DFT results

La5Ag3 (P4/mmm), (110) surface, 5.3 Å film; r2SCAN meta-GGA; computed bandgap 0.00 eV